Calculated properties

methylated amorphous SiO2 as a model for SiOCH, with 2.8 Si–CH3 nm⁻² and 1.4 OH nm⁻², bis(diethylamino)silane adsorbed on a full inhibitor layer of (dimethylamino)trimethylsilane (bound by SiMe3(NMe2) + H* → SiC3H9* + C2H7N; 0.7 per nm²), 1.45 nm² cell by transition-state theory on ωB97M-V//r2SCAN+rVV10 (remark: not checked against measurements; one patch of a glass that a learned potential made; the slab may have a lower form; with estimated vibrations) -> activation energy of non-dissociative desorption at 250 °C (Arrhenius) 0.75 eV, log10 of the first-order rate constant for molecular desorption in s⁻¹ at 150 °C 9.9, log10 of the first-order rate constant for molecular desorption in s⁻¹ at 250 °C 11.7, log10 of the first-order rate constant for molecular desorption in s⁻¹ at 350 °C 12.8